Compound, Symmetry, System, Functional, Result
NaTbSe₂, "R3̄m, No. 166", -, PBEsol+SOC, net magnetization 1.48 μB per atom
Ni₃Pd₃Sn₂, "P2₁/m, No. 11", 2 + 2 superlattice, mBEEF, electronic density of states near the Fermi level (within about 0.4 eV) 0.681 states/eV per atom
Ni₄In₃Sn₃, "P2/m, No. 10", 1 + 1 superlattice, PBEsol, incompressibility 103 GPa
LiPdCu₆, "P4/nmm, No. 129", 2 + 2 superlattice, HSE03+SOC, calculated band-gap energy 0.00 eV
CdNiSn₂N₄, "I4̄, No. 82", 1 + 1 superlattice, PBEsol, net magnetization 0.25 μB per atom
Y₃PAs₂, "I4/mmm, No. 139", -, PET-OMAD-S (machine-learned potential), incompressibility 83 GPa
BaCaMg4Sb4, Cmmm, 1 + 1 superlattice, r2SCAN, strong-absorption onset (α = 10 μm⁻¹) 1.889 eV; reflectance at 589 nm 43.73 %; refractive index at 589 nm 4.616; extinction coefficient at 589 nm 1.129; refractive index at 193 nm 0.817; extinction coefficient at 193 nm 2.161
ordered YSn₀.₅Ge₀.₅, "C2/m, No. 12", 4 + 4 superlattice, r2SCAN, ρ 6.101 g/cm3; average nearest-neighbour interatomic distance 2.904 Å; lattice parameter a 11.10 Å; b-axis lattice constant 4.385 Å; cell parameter along the c axis 16.51 Å; lattice angle β of the conventional cell 90.16 °